Calculated properties

* hafnium(III) nitride (HfN) [#225], in the unit cell of NbN: PBEsol density of states within about 0.2 eV of the Fermi level 0.274 states/eV per atom
* hexagonal tungstia [#191]: PBEsol bulk modulus 186 GPa [measured: WO3 (P21/c): bulk modulus 27 GPa]
* layered perovskite distrontium titanate: revPBE calculated smallest direct gap 2.232 eV
* In2NP [#156]: PBE volume 21.0 Å³ per atom